Computed values

loss of one H atom from adsorbed CH3C(CH)OH to the Ru(0001) surface, leaving CH3C(C)OH* and H*; rev-vdW-DF2 (remark: this method missed its lab check); activation barrier from the adsorbed reactant: 0.23 eV
the reaction MoO2(acac)2* → MoO2(CH3C(O)CC(CH3)O)(acac)* + H* on Mo(110) precovered with 11.4 Si per nm², 1.75 nm² cell, acac: acetylacetonate; rev-vdW-DF2 (remark: this method missed its lab check on clean surfaces' barriers; the barrier may be too high, as the path starts above the reactants' lowest state); activation barrier from the adsorbed reactant: 1.67 eV; energy of the transition state relative to the gas-phase reactant: -1.47 eV